Zr4HfAlN6 [C2/m], +0.5% biaxial strain in the (001) plane by r²SCAN => near-Fermi-level density of states (DOS, window half-width ≈ 0.4 eV) 0.254 states/eV per atom, strain energy 0.734 meV atom⁻¹, average of the two in-plane principal stresses (tension taken as positive) 1.864 GPa
Ca2Ni4AgBi3 [P-4m2, no. 115], in the unit cell of Ca2Ni4AgSb3 by r2SCAN+rVV10 (remark: doubtful) => near-Fermi-level density of states (DOS, window half-width ≈ 0.2 eV) 0.487 states/eV per atom
Cd4Pd2GaAl [P-6m2, no. 187], in the unit cell of Mg4Pd2GaAl by r²SCAN => near-Fermi-level density of states (DOS, window half-width ≈ 0.2 eV) 0.214 states/eV per atom
La4CoBiSb [Amm2], +1.5% uniaxial strain along [100] by GGA-PBEsol => atomic volume 29 Å3/atom